With optB88-vdW, we obtain for Au2Pd2V(110) surface (I4/mmm) (7.8 Å slab) a workfunction of 5.21 eV. Calculations on Mo2V3(11-20) surface (R-3m) (8.5 Å slab) with HISS yield a workfunction of 4.70 eV. With r²SCAN, we obtain for Cu2NiCo4(11-20) surface (R3m) (4.9 Å slab) a workfunction of 4.46 eV. With rev-vdW-DF2, we obtain for CaSr5(010) surface (Pmmn) (6.2 Å slab) a workfunction of 2.50 eV. With HSE, we obtain for the (001) surface of PtAu5Cu6 (Immm) (17.7 Å film) a workfunction of 4.70 eV. Calculations on ZrAuInTe3(010) surface (P2_1/m) (6.1 Å slab) with HISS yield a workfunction of 5.00 eV. Calculations on a (10-10)-oriented slab of Ir3Mg2Sb (~8 Å thick, indexed on the ordered crystal's axes, outermost Mg replaced by Zn) with GGA-PBEsol yield a workfunction of 4.95 eV. Calculations on the (11-20) surface of BaMg2Ag2Ga2 (R-3m) (11.3 Å film) with r²SCAN yield a workfunction of 3.67 eV. Calculations on Sn2CeLi(001) surface (Cmcm) (9.0 Å slab) with GGA-PBEsol yield a workfunction of 3.43 eV. With rev-vdW-DF2, we obtain for the (010) surface of TaV2N (C2/m) (8.7 Å film) a workfunction of 4.60 eV. Calculations on Co2YBGe(100) surface (I4mm) (5.6 Å slab) with GGA-PBEsol yield a workfunction of 4.15 eV. With GGA-PBEsol, we obtain for InAuSc(10-10) surface (P-62m) (11.0 Å slab) a workfunction of 4.51 eV.